DFT results

ferberite (FeWO4) in P2/c, no. 13 by r²SCAN+U => net magnetization 0.00 μB/atom
SrZn2P2 in P-3m1, no. 164 by r2SCAN => phonon thermal conductivity κ_ph in the direction where it is highest, from the Boltzmann equation with r2SCAN at 300 K 8.91 W/m-K
Ti2VO4 in C2/m, no. 12 by r²SCAN+U with the gap of HSE06, with independent particles => thin-film extinction coefficient (k) at λ = 365 nm 0.49, index of refraction of the film at 365 nm 1.95
PbSnTe2 in P4/mmm, no. 123 by r²SCAN+rVV10 => modulus of rigidity (G) 29 GPa, Young's modulus (Y) 73 GPa
(30-2)-oriented Hf3Zr2Si4 surface in P2_1/c, no. 14 by r2SCAN => surface energy γ 2.07 J m⁻²
MgAl2GeN4 in Pmn2_1, no. 31 by r²SCAN+rVV10 => modulus of rigidity (G) 110 GPa, Young's modulus (Y) 277 GPa
Ag2GeTeS2 in Cc, no. 9, bands: hse06, direction: fastest, kelvin: 300, field: 100, length: 50 by ensemble Monte Carlo (on r²SCAN's valleys corrected by HSE06) => peak electron drift velocity 1.46 10⁷ cm/s, field required for 90% of maximum electron velocity 16 kV/cm, field strength at which the electron drift velocity v_d peaks 23 kV/cm, electron velocity roll-off from the peak field E_p to 2E_p 32 %, v_drift (electrons, F = 100 kV/cm) 0.52 10⁷ cm/s, electron ⟨E⟩ at 100 kV/cm 0.449 eV
Lu2Co2Zn in Cmmm, no. 65 by r2SCAN => formation energy from the elements -0.21 eV/atom
LiBa2AlGe2 in Ibam by r²SCAN+rVV10 => Λ_50 at 300 K (phonon BTE, r2SCAN) 33.3 nm, fractional four-phonon contribution to the inverse lifetime of heat-carrying phonons at 300 K from Boltzmann transport theory at the r2SCAN level 5.0 %
La3AlC3 in Pnma, no. 62 by r2SCAN => density ρ 6.13 g/cc, formation energy with respect to competing phases 187 meV atom⁻¹, cohesive energy per atom 5.65 eV/atom, DOS at E_F 0.07 per eV per atom
Aurivillius-phase BaBi2Nb2O9 by HSE06 => calculated band gap 2.87 eV; vs expt.: band gap = 3.3 eV (tetragonal)
(112)-oriented D022 TiAl3 surface by r2SCAN => E_vac − E_F 4.21 eV